Calculated properties

formula, space group, case, method, remark, result
TaN, P-62m, "dissolved Mn, rich limits set by the pure elements or spontaneous vacancies, ignoring other compounds", RPBE on r2SCAN geometries, not checked against measurements; may not be converged with the cell's size; this route is in doubt, "equilibrium activation energy for diffusion by the interstitial mechanism, relative to its most stable site (Ta-rich limit) 6.29 eV; equilibrium activation energy for diffusion by the interstitial mechanism, relative to its most stable site (N-rich limit) 8.26 eV"
"aqueous Ti(OH)3-OTi(OH)3 + H2PO4⁻ reaction (Ti–O cleavage, TiO2 cluster model)", -, "1 M etchant, 3 more waters treated explicitly, bond from the metal to the incoming group forms first", PBE0-D3(BJ)/SMD//B3LYP-D4, "this method missed its lab check; the change with temperature is unreliable; the metal has fewer neighbors than in many solids, so may react far more easily than its film; the metal may hold too few waters; ωB97M-V's barriers on metals are below measured ones; forms with a further bridge, which can be much lower, were left out", log10 of the per-bond transition state theory rate in s⁻¹ at 80 °C in 1 M etchant 3.4; log10 of the per-bond transition state theory rate in s⁻¹ at 160 °C in 1 M etchant 5.2
quartz (SiO2), P3_221, "O vacancy complexed with an O vacancy, total magnetic moment 0 μB for q = +2 and 1 μB for q = +1", r2SCAN, one charge is never the lowest (negative U); an unsure charge correction; this method missed its lab check, (2+/1+) level relative to the valence band maximum 2.66 eV; (2+/1+) level's depth below the conduction band minimum 3.95 eV
Rh(CH2CHCH2)3 + TiCl4 → Rh(CH2CHCH2)2Cl + Ti(CH2CHCH2)Cl3 (gas-phase ligand exchange), -, -, transition-state theory with Eckart tunneling on r2SCAN-D4//ωB97X-D3(BJ), "not checked against measurements; part of the path wasn't followed, so the barrier may be higher; a lower saddle may exist", log₁₀ of the rate coefficient in cm³ molecule⁻¹ s⁻¹ at 100 °C in the high-pressure limit -25.4; log₁₀ of the rate coefficient in cm³ molecule⁻¹ s⁻¹ at 200 °C in the high-pressure limit -23.4; log₁₀ of the rate coefficient in cm³ molecule⁻¹ s⁻¹ at 300 °C in the high-pressure limit -22.1; log₁₀ of the rate coefficient in cm³ molecule⁻¹ s⁻¹ at 400 °C in the high-pressure limit -21.2
hydroxylated α-Al2O3(0001) with 15.3 bridging OH/nm², -, "reaction O-AlMe(OiPr)* + O3 → O-AlMe(OCMe2-OOOH)* (oxidant's insertion; following O-H* + AlMe2(OiPr) → O-AlMe(OiPr)* + CH4; the grafted Al is bonded to one O and one OH of the surface), 1.37 nm² surface cell", r2SCAN+rVV10, not checked against measurements; a barrierless path may exist; a higher saddle may lie on the way; a lower path may exist; a spin crossing wasn't calculated; one determinant describes ozone poorly, ETS relative to separated reactants -0.49 eV; activation energy for the back reaction 2.11 eV
NbAl3, I4/mmm, "Y migration by the vacancy mechanism, on Al's site, paired with a vacancy of Al", RPBE on r2SCAN geometries, not checked against measurements; activation energies built on it missed their lab check, "Em in the (001) plane 1.60 eV; upper bound on the barrier to 3D long-range migration, Em 2.21 eV; maximum saddle-point energy of the dopant-moving jumps, with the lowest dopant–vacancy pair as zero 1.60 eV"
NiAl, Pm-3m, "(210) surface, 15.4 Å slab, relaxed in the 1×1 cell, cut between atomic planes 0.64 Å apart, with Ni outermost on one side and Al on the other", r2SCAN, r2SCAN probably overstates the clean faces' magnetism, workfunction (on the side cut with Ni outermost) 4.58 eV; workfunction (on the side cut with Al outermost) 4.38 eV
dissociation of MoOCl* into MoO* and Cl* on the Si-terminated Mo3Si(110) surface precovered with 14.8 Si atoms/nm², -, surface cell area 1.35 nm², harmonic transition-state theory on r2SCAN+rVV10//rev-vdW-DF2, "the same calculation in rev-vdW-DF2 missed its lab check on clean surfaces' barriers; the surface itself rearranges; an adsorbed state may be short-lived; the layer rearranges into a higher form than its reference, and a lower one may exist; the layer has a lower arrangement that the search missed", "log10(k_rev/s⁻¹) at 300 °C, per site at unit coverages 11.5"
amorphous In-Ga oxide (In:Ga = 3:1), -, "In atom (bonded to 6 O; 2.97 Å from the defect) at interstitial H (charge -1; as H on metal; nearest metals In at 1.8 Å, In at 1.9 Å, In at 3.0 Å, In at 3.1 Å and In at 3.1 Å)", HSE06 on r2SCAN geometries, "such values missed their lab check, which had only other elements; a learned potential made the glass; usually not the lowest form at this charge", ¹¹⁵In C_Q 218 MHz
Ir in place of one Al atom 2.1 Å below the Al/Ru-terminated RuAl(110) surface, -, -, rev-vdW-DF2, this method missed its lab check on pure metals, "ΔE_sub (Ir from Ir(s), Al to Al(s)) 1.99 eV; solute segregation energy (zero at the corresponding site 4.2 Å deep, negative where this site is more stable) -0.07 eV"
"amorphous mixed oxide of indium, gallium and zinc in the atomic proportions 1:4:1", -, "O atom (neighbours Ga at 1.89 Å (which has 4 O), Ga at 1.94 Å (4 O), Ga at 2.00 Å (6 O), Zn at 2.26 Å (5 O)), no defects, quench #8, broadening = 1 eV, energy calibrated to expt. ZnO peak", LAK with a full core hole on r2SCAN geometries, not checked against measurements; a learned potential made the glass, "peak absorption cross section at the oxygen K edge (1st peak out of 2) 1.22 Mb; O K-edge XANES peak height (absolute cross section, 2nd of 2 peaks) 0.91 Mb"
2H-AlN, -, "W replacing Al, orientation-averaged, net charge +2 e, 1 unpaired e⁻, free-carrier scattering not included", HSE06 (partly with r2SCAN force constants) + T-matrix and Boltzmann transport, "the same calculation in r2SCAN missed its lab check on dopants that give free carriers; the defect's scattering is probably a little low; leaves out scattering by the defect's spin or reorientation; rough, as it's largely extrapolated to long waves; from a small supercell, whose images affect the defect strongly; the force constants are rough", 300 K lattice thermal conductivity at a defect density of 1E21 cm-3 22.1 W/m·K